First-principles data

hydroxylated (101) face of α-cristobalite SiO2 with 4.9 OH nm⁻² present as single silanols, band of the skeletal bend at CH bonded to two C and Hf (mixed with the bend of CH bonded to two C and Hf; skeletal bend at Hf bonded to five C, N and two O; the higher in wavenumber of 2 such; 2 modes per cell) at the reacting site before the step O-Hf(C5H5)(NMe2)(OH)* + H2O → O-Hf(C5H5)(OH)2* + HNMe2 (earlier: HfCp(NMe2)3 binds at O-H and loses NMe2 as HNMe2, then H2O replaces the grafted group's NMe2 with OH, releasing HNMe2), 1.6 nm² supercell / r²SCAN+rVV10 / share of the named motion in the band: 51 %
AlN(10-10) slab with a single H adsorbed on every top-layer N and a single NH2 on every top-layer Al, band of the rock of CH3 bonded to N (mixed with the rock of CH3 bonded to C; the higher in wavenumber of 2 such; 3 modes per cell) at the reacting site after the step N-H* + Hf(NEtMe)4 → N-Hf(NEtMe)3* + HNEtMe, 0.9 nm² supercell / r²SCAN+rVV10 (remark: noisy force constants; the product may have lower forms) / share of the named motion in the band: 36 %
Ir(111) with a (2×2) O adlayer at quarter-monolayer coverage in fcc hollows, band of the bend of CH bonded to two C and Ir (mixed with the C-C stretch of CH bonded to two C and Ir; the 5th highest in wavenumber of 6 such; 4 modes per cell) at the reacting site after the step RuCp2 → Ru(C5H5)* + C5H5*, 1.0 nm² supercell / r²SCAN+rVV10 (remark: the product may have lower forms) / share of the named motion in the band: 71 %
bare molybdenum (110) substrate, band of the in-plane vibration of H bonded to three Mo (mixed with the up-and-down vibration of H bonded to three Mo; the higher in wavenumber of 2 such; one mode per cell) at the reacting site before the step C5H5* + H* → CpH (earlier: CpH dissociates at a bond to H), 1.1 nm² supercell / r²SCAN+rVV10 / share of the named motion in the band: 79 %